DFT results

When Rh2Pd5Pt5 in C2/m is calculated with r2SCAN with spin–orbit coupling, the orbital moment μ_L of Rh with magnetisation parallel to [101] is 0.089 Bohr magnetons and the m_orb(Rh) for M ∥ b is 0.085 Bohr magnetons. We ran r2SCAN with spin–orbit coupling on Hf2Co7 in Fmmm and found that its m_orb(Hf) for M ∥ a is -0.030 Bohr magnetons. We ran r2SCAN with spin–orbit coupling on Ti2MnFe3 in P63/mmc and found that its Mn orbital magnetic moment (spin quantization axis along c) is -0.001 Bohr magnetons, its Fe orbital magnetic moment (spin quantization axis along c) is 0.039 Bohr magnetons, its m_orb(Ti) for M ∥ a is -0.017 Bohr magnetons, its m_orb(Mn) for M ∥ a is 0.003 Bohr magnetons and its m_orb(Fe) for M ∥ a is 0.036 Bohr magnetons. When TiFe2Pt3 in Pmmm is calculated with r2SCAN with spin–orbit coupling, the m_orb(Fe) for M ∥ b is 0.065 Bohr magnetons, the m_orb(Ti) for M ∥ a is -0.027 Bohr magnetons and the m_orb(Fe) for M ∥ a is 0.064 Bohr magnetons. We ran r2SCAN with spin–orbit coupling on Cr2Co3Zn in P4/mmm and found that its Cr orbital magnetic moment (spin quantization axis along c) is 0.003 Bohr magnetons and its m_orb(Cr) for M ∥ a is 0.000 Bohr magnetons. When HfCrC in P-62m is calculated with r2SCAN with spin–orbit coupling, the Hf orbital magnetic moment (spin quantization axis along c) is -0.020 Bohr magnetons, the Cr orbital magnetic moment (spin quantization axis along c) is -0.015 Bohr magnetons, the m_orb(Hf) for M ∥ a is -0.017 Bohr magnetons and the m_orb(Cr) for M ∥ a is -0.017 Bohr magnetons. When TiNi5Pt6 in C2/m is calculated with r2SCAN with spin–orbit coupling, the Ti orbital moment for magnetization along [−0.07 0 1] is -0.019 Bohr magnetons and the m_orb(Ti) for M ∥ b is -0.023 Bohr magnetons. We ran r2SCAN with spin–orbit coupling on AuRuF6 in C2/m and found that its orbital moment μ_L of Ru with magnetisation parallel to [201] is -0.014 Bohr magnetons. We ran r2SCAN with spin–orbit coupling on FeScO3 in Pnma and found that its Fe orbital magnetic moment (spin quantization axis along c) is 0.016 Bohr magnetons and its m_orb(Fe) for M ∥ a is 0.016 Bohr magnetons. When FeRh3Ga2 in P-3m1 is calculated with r2SCAN with spin–orbit coupling, the Fe orbital magnetic moment (spin quantization axis along c) is 0.055 Bohr magnetons and the m_orb(Fe) for M ∥ a is 0.060 Bohr magnetons. When HfTiFe in Imma is calculated with r2SCAN with spin–orbit coupling, the m_orb(Hf) for M ∥ b is -0.016 Bohr magnetons, the m_orb(Ti) for M ∥ b is -0.049 Bohr magnetons, the Hf orbital magnetic moment (spin quantization axis along c) is -0.031 Bohr magnetons, the Ti orbital magnetic moment (spin quantization axis along c) is -0.036 Bohr magnetons and the Fe orbital magnetic moment (spin quantization axis along c) is 0.050 Bohr magnetons. We ran r2SCAN with spin–orbit coupling on TiW3Fe8 in P3m1 and found that its Ti orbital magnetic moment (spin quantization axis along c) is -0.022 Bohr magnetons and its m_orb(Ti) for M ∥ a is -0.041 Bohr magnetons. When BaMnRhO6 in P312 is calculated with r2SCAN with spin–orbit coupling, the Mn orbital magnetic moment (spin quantization axis along c) is -0.019 Bohr magnetons, the Rh orbital magnetic moment (spin quantization axis along c) is 0.009 Bohr magnetons, the orbital moment μ_L of Mn with magnetisation parallel to [1 −1 0] is -0.017 Bohr magnetons and the orbital moment μ_L of Rh with magnetisation parallel to [1 −1 0] is 0.015 Bohr magnetons. When Ca3Co4Ga2 in C2/m is calculated with r2SCAN with spin–orbit coupling, the Ga orbital moment for magnetization along [1 0 −0.41] is -0.003 Bohr magnetons and the m_orb(Ga) for M ∥ b is 0.006 Bohr magnetons. We ran r2SCAN with spin–orbit coupling on Mn2PtAu4 in C2/m and found that its Mn orbital moment for magnetization along [−0.20 0 1] is 0.005 Bohr magnetons, its Pt orbital moment for magnetization along [−0.20 0 1] is 0.023 Bohr magnetons, its m_orb(Mn) for M ∥ b is 0.009 Bohr magnetons and its m_orb(Pt) for M ∥ b is 0.026 Bohr magnetons. When TiFeRh6 in P4/mmm is calculated with r2SCAN with spin–orbit coupling, the Fe orbital magnetic moment (spin quantization axis along c) is 0.058 Bohr magnetons and the m_orb(Fe) for M ∥ a is 0.057 Bohr magnetons. We ran r2SCAN with spin–orbit coupling on Co2MnAl in P4/mmm and found that its Co orbital magnetic moment (spin quantization axis along c) is 0.008 Bohr magnetons, its Mn orbital magnetic moment (spin quantization axis along c) is 0.019 Bohr magnetons, its m_orb(Co) for M ∥ a is 0.010 Bohr magnetons and its m_orb(Mn) for M ∥ a is 0.020 Bohr magnetons. We ran r2SCAN with spin–orbit coupling on C10H12Cl4MnN2 in P-1 and found that its Mn orbital moment for magnetization along [1 0.02 0.23] is 0.005 Bohr magnetons and its orbital moment μ_L of Mn with magnetisation parallel to [3 0 −4] is 0.005 Bohr magnetons. When VCoIrZn in F-43m is calculated with r2SCAN with spin–orbit coupling, the Co orbital magnetic moment (spin quantization axis along c) is 0.043 Bohr magnetons, the Ir orbital magnetic moment (spin quantization axis along c) is 0.028 Bohr magnetons, the m_orb(Co) for M ∥ a is 0.035 Bohr magnetons and the m_orb(Ir) for M ∥ a is 0.013 Bohr magnetons. When Cr2Pd6Pt in Fmmm is calculated with r2SCAN with spin–orbit coupling, the m_orb(Cr) for M ∥ b is 0.027 Bohr magnetons and the m_orb(Cr) for M ∥ a is 0.044 Bohr magnetons. We ran r2SCAN with spin–orbit coupling on V3Mn2Rh in P4/mmm and found that its Mn orbital magnetic moment (spin quantization axis along c) is 0.010 Bohr magnetons, its Rh orbital magnetic moment (spin quantization axis along c) is 0.029 Bohr magnetons and its m_orb(Mn) for M ∥ a is 0.010 Bohr magnetons. When Pb3VBr8 in R-3m is calculated with r2SCAN with spin–orbit coupling, the V orbital moment for magnetization along [0.42 −0.42 1] is -0.018 Bohr magnetons and the orbital moment μ_L of V with magnetisation parallel to [4 −4 −1] is -0.017 Bohr magnetons. When Sc8MnAl2 in Immm is calculated with r2SCAN with spin–orbit coupling, the Mn orbital magnetic moment (spin quantization axis along c) is 0.015 Bohr magnetons and the m_orb(Mn) for M ∥ a is 0.011 Bohr magnetons. We ran r2SCAN with spin–orbit coupling on V2RuPt in C2/m and found that its V orbital moment for magnetization along [1 0 −0.28] is 0.007 Bohr magnetons, its Ru orbital moment for magnetization along [1 0 −0.28] is 0.003 Bohr magnetons and its Pt orbital moment for magnetization along [1 0 −0.28] is 0.005 Bohr magnetons. When Rb4RhO4 in I4/m is calculated with r2SCAN with spin–orbit coupling, the Rh orbital moment for magnetization along [0.01 0 1] is -0.003 Bohr magnetons, the O orbital moment for magnetization along [0.01 0 1] is 0.010 Bohr magnetons, the Rh orbital moment for magnetization along [0.39 1 0] is 0.087 Bohr magnetons and the O orbital moment for magnetization along [0.39 1 0] is 0.001 Bohr magnetons. When NbCr2B4 in Immm is calculated with r2SCAN with spin–orbit coupling, the Cr orbital moment for magnetization along [1 −0.52 0] is -0.007 Bohr magnetons and the Cr orbital magnetic moment (spin quantization axis along c) is -0.005 Bohr magnetons. When SrMnAs2 in P4/nmm is calculated with r2SCAN with spin–orbit coupling, the Mn orbital magnetic moment (spin quantization axis along c) is 0.018 Bohr magnetons and the m_orb(Mn) for M ∥ a is 0.015 Bohr magnetons. When W2Cr3Mn in R-3m is calculated with r2SCAN with spin–orbit coupling, the m_orb(Cr) for M ∥ a is -0.006 Bohr magnetons. We ran r2SCAN with spin–orbit coupling on MnNi6Al in P4/mmm and found that its Mn orbital magnetic moment (spin quantization axis along c) is 0.013 Bohr magnetons and its m_orb(Mn) for M ∥ a is 0.014 Bohr magnetons. We ran r2SCAN with spin–orbit coupling on Pd5Pt in Cmmm and found that its m_orb(Pt) for M ∥ a is 0.222 Bohr magnetons and its m_orb(Pt) for M ∥ b is 0.185 Bohr magnetons. We ran r2SCAN with spin–orbit coupling on Sr2Ag3RuO6 in C2/m and found that its Ru orbital moment for magnetization along [1 0 0.04] is -0.014 Bohr magnetons and its m_orb(Ru) for M ∥ b is -0.014 Bohr magnetons. When MnCoPt2 in P4/mmm is calculated with r2SCAN with spin–orbit coupling, the orbital moment μ_L of Mn with magnetisation parallel to [110] is 0.025 Bohr magnetons and the Mn orbital magnetic moment (spin quantization axis along c) is 0.031 Bohr magnetons.